First-principles data

a-SiO₂ slab with 4.1 surface OH per nm², reaction O-[C3H9Si]* + MoCl5 → O-MoCl4* + [C3H9Si]Cl at a full inhibitor layer of (dimethylamino)trimethylsilane (bound by SiMe3(NMe2) + H* → SiC3H9* + C2H7N; 2.8 per nm²), less one molecule per cell,, slab cell with a surface area of 1.45 nm² / r2SCAN+rVV10 (remark: not checked against measurements; an unconfirmed saddle; one patch of a glass that a learned potential made; the slab has a lower form) / TS energy relative to separated reactants 1.19 eV / reaction barrier from the adsorbed state 1.85 eV